[RPBE//r2SCAN+rVV10] m-ZrO₂(1̄11), initially bare, θ(HBr) = 6.8 nm⁻², removal of one surface atom as ZrBr4(g), 1.33 nm^2 surface supercell (remark: not checked against measurements; a rebuilt layer, which a real surface needn't reach; an upper bound): lowest removal energy found among the sites, with any ligands supplied by the surface = 0.17 eV
[HSE06//r2SCAN+rVV10] initially bare Si(100), with buckled dimers (p(2×2)), after adsorbing 6.8 Br per nm², removal of one surface atom as SiBr(g), 1.18 nm² cell (remark: not checked against measurements; an upper bound): lowest removal energy found among the sites, with any ligands supplied by the surface = 5.89 eV
[rev-vdW-DF2//r2SCAN+rVV10] hydroxylated β-Ga2O3(010), with 5.8 terminal OH and 5.8 bridging OH per nm², after replacing 11.6 OH per nm² by Br, removal of one surface atom as GaBr3(g), 1.37 nm² cell (remark: not checked against measurements; a rebuilt layer, which a real surface needn't reach; an upper bound): lowest removal energy found among the sites, with any ligands supplied by the surface = 0.81 eV
[rev-vdW-DF2//r2SCAN+rVV10] initially bare Si0.5Ge0.5(100), with buckled dimers (p(2×2)), after adsorbing 4.9 HCl per nm², removal of one surface atom as GeCl4(g), 1.23 nm² cell (remark: not checked against measurements; a rebuilt layer, which a real surface needn't reach; an upper bound; one random arrangement of the alloy): lowest removal energy found among the sites, with any ligands supplied by the surface = 4.53 eV
[r2SCAN+rVV10] β-Si₃N₄(101̄0) after adsorption of 6.0 chlorine atoms per nm² on the clean surface, removal of one surface atom as SiCl4(g), 1.32 nm^2 surface supercell (remark: not checked against measurements; a rebuilt layer, which a real surface needn't reach; an upper bound): lowest removal energy found among the sites, with any ligands supplied by the surface = 6.06 eV
[rev-vdW-DF2//r2SCAN+rVV10] rearranged form of bare C54-TiSi2(001), after adsorbing 15.3 Cl per nm², removal of one surface atom as TiCl3(g), 1.57 nm^2 surface supercell (remark: not checked against measurements; a rebuilt layer, which a real surface needn't reach; an upper bound): lowest removal energy found among the sites, with any ligands supplied by the surface = 2.13 eV
[RPBE//r2SCAN+rVV10] initially unpassivated NiAl(110) with fluorine adsorbed to an areal density of 26.0 atoms/nm², removal of one surface atom as NiF2(g), 0.92 nm^2 surface supercell (remark: not checked against measurements; a rebuilt layer, which a real surface needn't reach; an upper bound): lowest removal energy found among the sites, with any ligands supplied by the surface = 5.54 eV
[r2SCAN+rVV10] TiN(111), with a full layer of O in the places of the next N, after adsorbing 12.9 F per nm², removal of one surface atom as TiF4(g), 0.93 nm² cell (remark: not checked against measurements; a rebuilt layer, which a real surface needn't reach; an upper bound): lowest removal energy found among the sites, with any ligands supplied by the surface = 2.34 eV